Relaxed structures from a DFT study of randomly placed Co atoms on Ti sites in TiSi2 (Fddd); 2.9 per 100 lattice sites, or 9% of the Ti sites

They can include metastable forms, forms that only their symmetry keeps from distorting, and reference structures, such as a clean host or a free molecule. Many lattices were held, and may come from another functional. Learned potentials proposed many of the starting structures, and made any amorphous part.

A periodic cell (6 Co, 140 Si and 64 Ti atoms), relaxed in PBEsol with the lattice free:
210
Lattice="-4.7222 -12.2054 4.2443 4.7197 4.0729 12.7431 -11.8073 8.1404 4.2524" pbc="T T T"
Co -3.573 -2.06 2.109
Si -1.16 -0.674 2.101
Si -3.545 0.685 2.109
Si -1.18 -3.393 2.159
Si -4.732 -10.843 4.204
Ti -4.705 -8.139 4.244
Si -4.732 -5.353 4.25
Ti -7.086 -4.033 4.24
Si -4.724 -2.698 4.247
Si -2.413 -1.351 4.171
Ti -0.014 -0.016 4.214
Si -2.367 1.313 4.233
Si -4.72 2.748 4.249
Si -2.363 -6.808 4.254
Ti -2.4 -4.065 4.272
Si -7.03 -1.359 4.309
Ti -4.729 0.014 4.25
Si -7.086 1.324 4.251
Si -9.453 2.752 4.251
Ti -7.093 4.09 4.252
Si -9.448 5.378 4.261
Ti -5.873 -10.197 6.346
Si -5.898 -7.427 6.349
Si -3.534 -0.712 6.339
Si -3.526 -8.86 6.368
Si -8.259 -8.842 6.366
Si -10.627 -7.426 6.369
Ti -8.263 -6.095 6.364
Ti -3.532 -6.086 6.377
Si -10.635 -4.751 6.366
Si -5.9 -4.768 6.368
Si -1.19 -4.779 6.385
Si -8.249 -3.402 6.37
Si -3.543 -3.369 6.391
Co -10.776 -2.115 6.367
Co -5.915 -2.073 6.406
Ti -1.22 -2.041 6.363
Si -12.989 -0.723 6.386
Si -8.221 -0.655 6.367
Si -10.631 0.748 6.376
Si -5.915 0.738 6.386
Si -1.187 0.709 6.357
Ti -12.993 2.029 6.377
Ti -8.271 2.035 6.375
Ti -3.552 2.016 6.367
Ti 1.194 2.04 6.367
Si -10.64 3.351 6.381
Si -5.91 3.363 6.373
Si -1.178 3.352 6.369
Si -8.272 4.802 6.381
Si -3.545 4.761 6.367
Ti -10.645 6.089 6.391
Ti -5.926 6.134 6.359
Si -7.056 -2.711 8.438
Si -9.486 -1.312 8.422
Si -4.766 -1.318 8.433
Si -4.707 -9.478 8.476
Ti -2.334 -8.156 8.483
Ti -7.076 -8.127 8.486
Si -9.449 -6.789 8.494
Si -4.713 -6.815 8.479
Si -7.086 -5.373 8.499
Si -11.804 -5.348 8.487
Ti -4.699 -4.108 8.519
Ti -0.008 -4.071 8.499
Co -14.012 -3.978 8.47
Ti -9.43 -4.036 8.488
Si -2.363 -2.762 8.5
Si -11.73 -2.697 8.479
Si -14.142 -1.344 8.498
Si -0.004 -1.329 8.48
Ti -11.795 0.01 8.505
Ti -7.134 0.001 8.512
Ti -2.399 -0.018 8.475
Si -9.449 1.299 8.512
Si -4.743 1.306 8.508
Si -0.005 1.338 8.487
Si -11.818 2.741 8.507
Si -7.095 2.749 8.505
Si -2.363 2.735 8.493
Si 2.379 2.769 8.506
Ti -9.461 4.075 8.499
Ti -4.73 4.075 8.499
Ti 0.038 4.095 8.471
Si -11.819 5.416 8.523
Si -7.088 5.408 8.504
Si -2.365 5.399 8.488
Si -9.443 6.83 8.497
Si -2.335 -5.412 8.573
Si -15.3 -3.375 10.541
Si -3.551 -7.463 10.581
Co -1.054 -6.16 10.585
Ti -5.881 -6.099 10.608
Si -13.025 -4.754 10.585
Si -8.263 -4.771 10.615
Si -5.914 -3.356 10.607
Si -1.185 -3.357 10.617
Si -10.619 -3.315 10.625
Ti -12.94 -1.991 10.632
Ti -8.276 -2.046 10.577
Ti -3.564 -2.033 10.601
Ti 1.171 -2.026 10.622
Si -5.914 -0.708 10.599
Si -1.193 -0.704 10.601
Si -12.979 0.713 10.62
Si -3.544 0.699 10.62
Si 1.182 0.726 10.622
Ti -10.643 2.041 10.619
Ti -5.947 2.005 10.641
Ti -1.173 2.032 10.631
Si -8.286 3.342 10.62
Si -3.543 3.366 10.628
Si 1.175 3.352 10.621
Si -10.638 4.767 10.627
Si -5.909 4.76 10.631
Si -1.167 4.778 10.614
Ti -8.273 6.106 10.632
Ti -3.537 6.099 10.62
Si -10.643 7.446 10.616
Si -5.906 7.431 10.627
Si -8.259 8.849 10.629
Si -3.583 -4.727 10.658
Si -10.572 -0.705 10.666
Si -8.331 0.697 10.697
Si -2.314 -6.794 12.662
Si -9.45 -5.389 12.741
Si -0.036 -5.399 12.691
Ti -11.809 -4.053 12.737
Ti -7.089 -4.062 12.744
Si -14.162 -2.756 12.725
Si -9.433 -2.775 12.746
Si -0.001 -2.764 12.739
Si -4.727 -2.74 12.743
Si -7.066 -1.35 12.704
Si -2.368 -1.33 12.727
Ti -4.748 0.002 12.738
Ti -0.003 -0.011 12.731
Si -2.374 1.341 12.746
Ti 2.38 4.089 12.727
Si -9.464 5.402 12.748
Si -4.723 5.402 12.75
Si 0.013 5.392 12.737
Si -2.361 6.809 12.748
Ti -9.45 8.137 12.746
Si -4.723 -5.404 12.756
Ti -2.358 -4.051 12.752
Si -11.793 -1.302 12.76
Co -9.569 0.084 12.792
Si -11.857 1.346 12.757
Si 2.322 1.333 12.806
Si -7.073 1.353 12.785
Si -9.466 2.723 12.75
Si -4.727 2.747 12.756
Si 0.038 2.746 12.796
Ti -7.102 4.064 12.753
Ti -2.335 4.056 12.753
Si -7.084 6.806 12.752
Ti -4.726 8.161 12.753
Si -7.085 9.471 12.766
Si -1.173 -7.422 14.834
Si -8.304 -0.702 14.79
Si -1.188 0.71 14.85
Ti -3.518 -6.102 14.854
Si -5.901 -4.762 14.873
Si -1.17 -4.766 14.859
Si -3.547 -3.356 14.866
Si -8.271 -3.343 14.87
Si 1.183 -3.34 14.856
Ti -10.622 -2.031 14.876
Ti -5.937 -1.993 14.85
Ti -1.181 -2.024 14.855
Si -12.965 -0.691 14.877
Si -3.539 -0.697 14.856
Si 1.171 -0.711 14.869
Si -10.569 0.696 14.864
Si -5.901 0.713 14.883
Ti -3.529 2.039 14.904
Ti -8.269 2.053 14.894
Si -10.614 3.354 14.859
Si -5.902 3.366 14.88
Si -1.197 3.364 14.89
Si -8.276 4.792 14.881
Si -3.537 4.777 14.868
Ti -5.908 6.098 14.877
Ti -1.175 6.096 14.874
Si -8.269 7.44 14.88
Si -3.546 7.433 14.87
Si -5.907 8.868 14.88
Ti -8.243 10.214 14.9
Si -2.359 -5.377 16.986
Ti -4.721 -4.05 16.994
Si -7.088 -2.734 16.982
Si -2.359 -2.721 16.982
Si -9.447 -1.297 16.997
Si -4.73 -1.298 16.974
Ti -11.775 -0.007 17.009
Ti -7.107 -0.004 16.972
Si -9.446 1.312 16.996
Si -7.05 2.746 17.041
Ti -9.449 4.018 16.996
Ti -4.701 4.063 17.003
Si -7.087 5.382 17
Si -9.453 6.841 16.997
Ti -7.114 8.166 17.016
Si -7.133 10.841 17.027
Si -4.771 1.353 17.056
Ti -8.263 -2.023 19.119
Si -8.309 0.699 19.128
Ti -10.617 2.06 19.098
Si -10.588 -0.695 19.205

A periodic cell (6 Co, 140 Si and 64 Ti atoms), relaxed in PBEsol with the lattice free:
210
Lattice="-11.7989 -4.0758 -0.005 2.3563 -12.2072 8.4829 -2.3532 8.1476 12.7371" pbc="T T T"
Ti -10.613 -6.115 2.11
Si -8.263 -4.822 2.129
Si -10.622 -3.371 2.127
Si -5.894 -3.381 2.111
Si -1.19 -3.36 2.149
Ti -8.262 -2.038 2.11
Ti -3.529 -2.029 2.101
Si -5.895 -0.699 2.113
Si -1.176 -0.723 2.122
Co -9.502 -8.11 4.241
Si -2.368 -6.836 4.24
Si -9.443 -5.403 4.248
Si -0.017 -5.416 4.239
Ti -11.793 -4.089 4.248
Ti -7.063 -4.079 4.249
Co -2.306 -4.061 4.216
Si -9.432 -2.757 4.23
Si -4.733 -2.718 4.205
Si 0.025 -2.717 4.238
Si -11.809 -1.327 4.239
Si -7.078 -1.333 4.237
Si -2.356 -1.336 4.239
Ti -4.709 -0.011 4.247
Si -2.359 1.323 4.246
Ti -4.729 -8.113 4.254
Si -7.066 -6.788 4.278
Si -4.726 -5.405 4.277
Si -8.27 -11.494 6.342
Ti -10.652 -10.174 6.333
Ti -5.923 -10.149 6.326
Si -8.318 -8.833 6.288
Si 1.173 -8.845 6.347
Si -3.481 -3.378 6.28
Ti -10.624 -2.062 6.345
Ti -5.873 -2.066 6.345
Ti -1.151 -2.048 6.344
Si -3.541 -8.858 6.363
Si -10.639 -7.491 6.373
Si -5.898 -7.443 6.393
Si -1.176 -7.396 6.36
Ti -8.296 -6.125 6.392
Ti -3.512 -6.097 6.385
Si -10.628 -4.831 6.365
Si -5.904 -4.768 6.383
Si -1.17 -4.73 6.372
Si -8.261 -3.37 6.362
Si -8.26 -0.71 6.366
Si -3.525 -0.723 6.364
Si -10.655 0.706 6.444
Si -5.903 0.692 6.374
Si -1.179 0.716 6.359
Ti -3.519 2.046 6.382
Si -1.153 3.358 6.408
Si -9.446 -9.48 8.446
Co -11.831 -0.052 8.433
Si -9.437 -14.943 8.48
Si -7.086 -13.525 8.477
Si -2.358 -13.546 8.469
Ti -9.454 -12.201 8.463
Ti -4.734 -12.206 8.481
Ti 0.005 -12.201 8.49
Si -7.096 -10.876 8.469
Si -2.364 -10.869 8.48
Si -4.742 -9.458 8.481
Si -0.013 -9.451 8.476
Ti -7.125 -8.134 8.469
Ti -2.364 -8.11 8.478
Si -9.455 -6.806 8.509
Si -4.724 -6.797 8.502
Si -0.009 -6.787 8.482
Si -11.804 -5.414 8.481
Si -7.083 -5.4 8.498
Si -2.363 -5.39 8.512
Ti -9.454 -4.082 8.47
Ti -4.687 -4.067 8.462
Co -0.014 -4.085 8.515
Si -11.807 -2.764 8.469
Si -7.082 -2.735 8.487
Si -2.367 -2.734 8.459
Si -9.454 -1.334 8.462
Si -4.717 -1.32 8.484
Ti -7.12 0.022 8.508
Ti -2.348 -0.013 8.482
Si -4.719 1.318 8.491
Si -7.081 2.732 8.493
Si -2.361 2.7 8.503
Ti -4.697 4.063 8.492
Si -9.476 1.367 8.582
Si -10.664 -8.845 10.55
Si -10.649 -0.668 10.545
Si -12.928 0.658 10.52
Si -8.266 -12.908 10.593
Si -5.917 -11.498 10.612
Si -1.187 -11.497 10.602
Ti -3.553 -10.175 10.609
Ti 1.172 -10.176 10.598
Ti -8.296 -10.148 10.584
Si -5.911 -8.841 10.597
Si -1.19 -8.843 10.609
Si -8.266 -7.432 10.619
Si -3.545 -7.434 10.617
Si 1.163 -7.404 10.604
Ti -10.624 -6.083 10.621
Ti -5.907 -6.09 10.62
Ti -1.189 -6.117 10.62
Si -3.55 -4.772 10.623
Si -8.262 -4.747 10.598
Si -1.154 -3.368 10.559
Si -10.62 -3.329 10.594
Si -5.897 -3.336 10.596
Ti -8.276 -1.993 10.603
Ti -3.522 -2.047 10.601
Si -5.899 -0.724 10.61
Si -1.168 -0.725 10.603
Si -8.255 0.706 10.649
Si -3.533 0.689 10.603
Ti -5.903 2.027 10.624
Ti -1.159 2.025 10.609
Si -8.243 3.392 10.613
Si -3.513 3.363 10.622
Si -5.889 4.779 10.613
Ti -3.473 6.078 10.591
Co -10.552 2.083 10.665
Ti -7.103 -12.224 12.745
Si -9.453 -10.89 12.721
Si -4.736 -10.882 12.741
Si -7.096 -9.472 12.737
Si -2.366 -9.475 12.735
Ti -9.458 -8.147 12.721
Ti -4.73 -8.143 12.73
Ti -0.001 -8.133 12.732
Si -7.081 -6.82 12.736
Si -2.365 -6.796 12.742
Si -9.43 -5.412 12.73
Si -4.723 -5.386 12.74
Si -0.009 -5.384 12.733
Ti -11.79 -4.053 12.717
Ti -7.071 -4.087 12.714
Ti -2.373 -4.045 12.742
Si -9.431 -2.733 12.704
Si -0.002 -2.745 12.735
Si -11.781 -1.271 12.721
Si -2.358 -1.327 12.718
Ti -4.723 0.027 12.73
Si -11.734 1.314 12.668
Si -2.359 1.356 12.721
Si -9.461 2.75 12.718
Si -4.7 2.77 12.736
Ti -7.073 4.058 12.738
Ti -2.307 4.098 12.724
Si -9.428 5.387 12.732
Si -4.697 5.404 12.717
Si -2.341 6.812 12.736
Si -4.744 -2.74 12.775
Si -7.039 -1.345 12.794
Ti -9.426 -0.028 12.756
Si -7.08 1.323 12.756
Ti -11.782 4.087 12.755
Si -1.175 -7.443 14.843
Si -10.617 -4.778 14.842
Si -8.262 -3.385 14.818
Co -5.88 -2.066 14.844
Ti -10.596 -2.037 14.834
Si -3.532 -0.681 14.828
Si -1.172 0.746 14.844
Ti -10.606 -10.166 14.859
Ti -5.942 -10.199 14.886
Si -8.271 -8.879 14.856
Si -3.55 -8.845 14.858
Si -10.618 -7.426 14.854
Si -5.898 -7.438 14.855
Ti -8.252 -6.102 14.855
Ti -3.541 -6.096 14.866
Si -5.895 -4.761 14.851
Si -1.176 -4.769 14.863
Si -3.518 -3.376 14.874
Ti -1.19 -2.016 14.856
Si -12.925 -0.692 14.89
Si -8.264 -0.659 14.876
Si -10.646 0.722 14.918
Si -5.877 0.775 14.872
Ti -8.252 2.039 14.892
Ti -3.516 2.056 14.861
Si -5.844 3.372 14.919
Si 0.014 -6.812 16.946
Ti -9.42 -4.03 16.946
Si -7.05 -2.72 16.908
Si -9.425 -1.333 16.946
Si -4.759 -1.31 16.921
Si -9.383 -9.503 17.044
Ti -7.083 -8.127 16.978
Si -9.425 -6.831 16.968
Si -4.716 -6.811 16.977
Si -11.786 -5.397 16.966
Si -7.07 -5.367 16.971
Si -2.347 -5.41 16.989
Ti -4.713 -4.076 16.983
Ti 0.047 -4.103 16.999
Si -11.803 -2.737 16.957
Si -2.351 -2.728 16.983
Ti -2.38 0.003 16.956
Si -10.585 -8.852 19.125
Si -8.245 -7.41 19.105
Ti -10.606 -6.112 19.092
Ti -5.893 -6.091 19.088
Si -8.252 -4.771 19.079
Si -3.518 -4.764 19.101
Si -1.163 -3.374 19.099
Si -5.907 -3.343 19.087
Ti -3.547 -2.026 19.079

A periodic cell (6 Co, 140 Si and 64 Ti atoms), relaxed in PBEsol with the lattice free:
210
Lattice="-11.8011 -0.0135 -4.2391 -2.3773 -12.2179 8.4866 -2.3556 8.1417 12.7306" pbc="T T T"
Ti -10.616 -2.038 -2.115
Si -8.255 -0.71 -2.118
Si -10.611 0.72 -2.117
Si -11.816 -5.406 -0.032
Ti -9.455 -4.106 0.006
Si -11.797 -2.761 0.01
Si -7.067 -2.76 0.011
Si -9.432 -1.341 0.012
Si -4.713 -1.347 0.01
Ti -11.79 0.002 0.009
Ti -7.079 -0.002 0
Ti -2.353 0.002 -0.002
Si -9.434 1.311 0.009
Si -13.01 -7.437 2.091
Ti -10.631 -6.116 2.117
Si -12.983 -4.804 2.115
Si -8.261 -4.829 2.127
Si -10.63 -3.382 2.129
Si -5.89 -3.405 2.126
Ti -12.987 -2.062 2.126
Ti -8.261 -2.067 2.134
Ti -3.527 -2.059 2.127
Si -10.624 -0.727 2.135
Si -5.9 -0.719 2.121
Si -1.175 -0.697 2.129
Si -12.98 0.678 2.144
Si -8.264 0.711 2.131
Si -3.533 0.7 2.12
Ti -10.619 2.011 2.141
Ti -5.92 2.049 2.105
Si -12.982 3.367 2.139
Co -9.467 -8.1 4.223
Si -11.813 -6.832 4.226
Si -4.72 -5.408 4.236
Ti -2.356 -4.071 4.25
Si -4.722 -2.747 4.25
Si -11.81 -1.353 4.249
Si -2.359 -1.332 4.248
Ti -4.72 -0.003 4.241
Si -7.082 1.327 4.241
Si -2.355 1.327 4.246
Si -9.434 2.745 4.243
Si -4.716 2.75 4.235
Ti -11.788 4.063 4.232
Si -11.856 -9.493 4.266
Si -7.08 -6.798 4.269
Si -9.45 -5.411 4.257
Ti -11.814 -4.101 4.26
Ti -7.09 -4.083 4.251
Si -9.451 -2.763 4.258
Si -7.086 -1.338 4.254
Ti -9.449 -0.01 4.254
Si -11.811 1.321 4.269
Si -3.541 -8.861 6.347
Si -8.33 -8.84 6.284
Ti -12.985 -6.129 6.344
Ti -3.551 -6.119 6.345
Si -8.277 -11.502 6.361
Ti -10.637 -10.192 6.361
Ti -5.933 -10.154 6.351
Si -12.949 -8.836 6.446
Si -10.639 -7.498 6.365
Si -5.892 -7.44 6.371
Ti -8.288 -6.135 6.405
Si -10.634 -4.842 6.377
Si -5.912 -4.8 6.379
Si -13.006 -3.379 6.367
Si -8.27 -3.381 6.386
Si -3.546 -3.374 6.366
Ti -10.64 -2.061 6.379
Ti -5.906 -2.062 6.372
Si -12.998 -0.706 6.369
Si -8.27 -0.724 6.381
Si -3.544 -0.704 6.368
Si -10.629 0.691 6.387
Si -5.905 0.695 6.369
Ti -13.018 2.008 6.41
Ti -8.264 2.018 6.373
Ti -3.537 2.043 6.358
Si -10.622 3.354 6.367
Si -5.898 3.359 6.352
Si -12.965 4.762 6.367
Si -8.251 4.769 6.361
Si -7.096 -10.902 8.477
Si -2.365 -10.876 8.485
Si -14.186 -9.508 8.524
Si -9.437 -9.502 8.456
Si -4.731 -9.444 8.478
Ti -7.117 -8.164 8.453
Co -11.83 -8.134 8.521
Ti -2.373 -8.117 8.516
Si -14.189 -6.792 8.468
Si -9.458 -6.82 8.5
Si -4.766 -6.805 8.529
Si -11.832 -5.404 8.487
Si -2.384 -5.403 8.467
Ti -14.237 -4.066 8.49
Ti -9.44 -4.119 8.506
Ti -4.739 -4.061 8.485
Si -11.826 -2.757 8.501
Si -7.088 -2.772 8.498
Si -2.379 -2.729 8.482
Si -9.458 -1.35 8.504
Si -14.195 -1.344 8.45
Si -4.73 -1.316 8.491
Ti -11.855 0.005 8.515
Ti -7.078 -0.004 8.504
Ti -2.38 -0.003 8.505
Si -9.443 1.326 8.501
Si -4.72 1.313 8.49
Si -11.8 2.73 8.492
Si -7.075 2.729 8.488
Si -2.359 2.736 8.502
Ti -14.158 4.074 8.493
Ti -9.436 4.063 8.497
Ti -4.717 4.06 8.489
Si -11.791 5.408 8.489
Si -7.074 5.399 8.481
Si -2.35 5.388 8.488
Si -14.149 6.812 8.494
Si -9.428 6.81 8.491
Si -7.055 -5.412 8.558
Si -14.198 1.38 8.579
Si -10.668 -8.863 10.548
Ti -3.533 -10.149 10.624
Si -5.918 -8.862 10.598
Si -12.971 -7.451 10.553
Si -8.286 -7.47 10.581
Si -3.547 -7.45 10.618
Ti -10.634 -6.103 10.612
Co -5.906 -6.123 10.618
Si -13.006 -4.795 10.604
Si -8.294 -4.756 10.635
Si -3.541 -4.755 10.581
Si -10.645 -3.366 10.606
Si -5.904 -3.313 10.62
Ti -3.577 -2.051 10.615
Ti -13.049 -2.007 10.587
Ti -8.237 -2.033 10.639
Si -10.629 -0.724 10.619
Si -12.977 0.714 10.649
Si -8.261 0.68 10.615
Ti -10.636 2.027 10.622
Ti -5.884 2.039 10.619
Si -3.545 3.345 10.622
Si -12.961 3.393 10.607
Si -8.25 3.361 10.615
Si -10.612 4.772 10.622
Si -5.893 4.779 10.615
Ti -8.248 6.097 10.616
Ti -3.528 6.111 10.615
Si -5.889 7.434 10.607
Si -5.881 -0.724 10.67
Si -3.572 0.72 10.669
Ti -4.724 -8.155 12.73
Ti -9.439 -8.131 12.696
Si -11.825 -6.844 12.718
Si -7.06 -6.821 12.668
Si -14.179 -5.415 12.729
Si -9.448 -5.433 12.735
Si -4.774 -5.38 12.666
Ti -11.808 -4.085 12.728
Ti -7.086 -4.089 12.732
Si -14.181 -2.755 12.723
Si -9.444 -2.758 12.722
Si -11.827 -1.339 12.734
Ti -14.195 -0.042 12.712
Co -4.726 0.017 12.652
Si -7.074 1.31 12.699
Si -9.431 2.716 12.746
Si -4.702 5.363 12.732
Si -4.792 -2.739 12.783
Si -7.063 -1.4 12.809
Ti -9.416 -0.048 12.757
Si -11.801 1.309 12.759
Si -4.661 2.696 12.794
Ti -7.033 4.014 12.752
Si -3.539 -0.538 14.718
Si -5.911 0.513 14.719
Si -5.923 -7.429 14.842
Ti -8.256 -6.122 14.836
Ti -3.55 -6.11 14.823
Si -12.987 -3.356 14.847
Si -8.278 -3.419 14.843
Ti -10.615 -2.058 14.835
Ti -15.341 -2.02 14.835
Ti -12.986 -6.112 14.851
Si -15.349 -4.778 14.859
Si -10.63 -4.796 14.855
Si -5.922 -4.829 14.861
Si -3.586 -3.35 14.866
Co -6.003 -2.111 14.89
Si -12.963 -0.71 14.906
Si -8.284 -0.731 14.874
Si -10.652 0.677 14.911
Ti -8.235 1.959 14.852
Co -3.443 2.075 14.928
Si -5.876 3.332 14.881
Si -3.515 4.789 14.868
Si -7.076 -2.763 16.941
Si -4.755 -1.315 16.864
Ti -7.064 0.014 16.939
Si -4.711 1.312 16.87
Si -7.092 -5.388 16.979
Ti -14.16 -4.067 16.979
Ti -9.438 -4.059 16.966
Ti -4.74 -4.08 16.979
Si -11.81 -2.76 16.962
Si -9.421 -1.373 16.953
Si -5.909 -3.338 19.091
